First-principles data

Hf3ZrSe7Te (Cm) / PBE+D3(BJ) / DOS within ~0.4 eV of E_F: 0.147 states/eV per atom